Simulation summary

Task: estimate the LDA result for Mo6C5 [C2/m, No. 12].
Answer: DOS within ~0.4 eV of EF 0.601 states/eV per atom

Q: What does GGA-PBEsol give for PbSiGe2 [P3m1, No. 156] (uniaxial strain ∥ [1-100]: -0.8%)?
A: The mean transverse normal strain is 0.209 %.

Task: estimate the MACE-MPA-0 (machine-learned potential) result for KLaMoO4 [P4/nmm, No. 129].
Answer: atomic volume 15.8 Å3/atom

Task: estimate the LDA result for a two-dimensional crystal of CrMoO6 (under an in-plane biaxial strain of +1%).
Answer: direction-averaged hole mass mh (harmonic mean) 1.121 mₑ, strain energy 1.334 meV atom⁻¹ and mean in-plane stress (σxx + σyy)/2 (negative in compression) 1.249 N/m

Task: estimate the GGA-PBEsol result for strontium aluminum tantalate [I4/m, No. 87].
Answer: εs 24.8
As measured, Sr(Al0.5Ta0.5)O3 (alloy, perovskite, Fm-3m) has a static permittivity of 12 (ceramic, microwave frequency).

Task: estimate the GGA-PBE result for Zr2Sn2S7Se [P3m1, No. 156] (under 0.5 GPa).
Answer: electron band mass 0.60 mₑ

Task: estimate the GGA-PBEsol result for Hf2NbTa2C5 [Imm2, No. 44].
Answer: calculated band gap Eg 0.00 eV

Task: estimate the rSCAN result for GaAlSb2 [Cm].
Answer: calculated smallest valence-to-conduction band gap at the same k-point 0.878 eV

Q: What does PET-MAD-S 1.6 (machine-learned potential) give for InGa2B2N5 [I-4m2, No. 119]?
A: The bulk modulus K is 231 GPa.

Q: What does GGA-PBE give for a two-dimensional crystal of SnPbSSe?
A: The electron band mass is 0.13 mₑ.

Q: What does LDA give for a two-dimensional crystal of MnBi2S4?
A: The VBM depth below vacuum is 5.62 eV.

Q: What does GGA-PBEsol give for InGa4N5 [I-4m2, No. 119]?
A: The crystallographic density Dx is 6.345 g cm⁻³, the average distance from each atom to its closest neighbor is 1.974 Å, the length of lattice vector a is 3.242 Å, the cell length c is 23.09 Å and the average nearest-neighbor distance at the 4-coordinate N site is 1.992 Å.